Crystal & Case & Functional & Remark & ΔSBH for electrons (doped − undoped) [eV] \\
\hline
Te dopant on the interfacial P site of the TiN(001)/InP(001) contact & 1.43 x 10^14 cm^-2 & DFT-r2SCAN & the Fermi level reaches a band edge; a lone dopant may differ; an idealized interface; this method failed its lab check on Si and Ge & 0.27 \\